Simulation summary

When FeS<sub>2</sub>I (C2/m, No. 12) is calculated with PBEsol, the distance from iron to the closest atom in its first coordination shell is 2.260 Å and the d<sub>max</sub> from Fe to its first coordination shell is 2.260 Å.

When C<sub>10</sub>H<sub>10</sub>Fe (P2<sub>1</sub>/c, No. 14) is calculated with r2SCAN+D3(BJ), the distance from iron to the closest atom in its first coordination shell is 2.031 Å and the d<sub>max</sub> from Fe to its first coordination shell is 2.036 Å.

When FePt<sub>2</sub>Pd<sub>6</sub> intermetallic (C2/m, No. 12) is calculated with PBEsol, the distance from iron to the closest atom in its first coordination shell is 2.684 Å and the d<sub>max</sub> from Fe to its first coordination shell is 2.726 Å.

We ran HSE06 on RuFeP4 (P2/m) and found that its distance from iron to the closest atom in its first coordination shell is 2.249 Å and its d<sub>max</sub> from Fe to its first coordination shell is 2.252 Å.